First-principles data

Formula & System & Functional & Remark & Result \\
\hline
a bilayer of WSSe (Se-W-S from the bottom) on WSSe (S-W-Se from the bottom) with its upper layer shifted 5/12 of the cell's long diagonal from AbA AcA stacking & sites lettered from the bottom, anions in capitals, AbA BaB is at 1/3 & r2SCAN+rVV10 & not checked against measurements & energy relative to AbA BaB stacking 10.64 meV per unit cell; interlayer spacing between the facing atomic planes 3.362 Å \\
bilayer of H-MoSTe (S-Mo-Te from the bottom) on WSe2 in AbA AcA stacking & atomic planes listed from the bottom, A/B/C for anions, layers strained to share one in-plane unit cell & DFT-LDA & not checked against measurements & energy relative to AbA BaB stacking 73.65 meV per unit cell; interlayer spacing between the facing atomic planes 3.640 Å; electrostatic potential step (vacuum above minus below) 1342.0 mV \\
bilayer of WSSe (S-W-Se from the bottom) on MoSSe (Se-Mo-S from the bottom) in AbA CbC stacking & atomic planes listed from the bottom, A/B/C for anions, layers strained to share one in-plane unit cell & optB86b-vdW & not checked against measurements; sensitive to the choice of valence shells & energy relative to AbA BaB stacking 9.94 meV per unit cell; interlayer spacing between the facing atomic planes 3.056 Å \\